DFT results

- intermetallic MoCu2 in I4/mmm: BEEF-vdW (remark: without LO-TO splitting) highest zone-center phonon frequency 214 cm⁻¹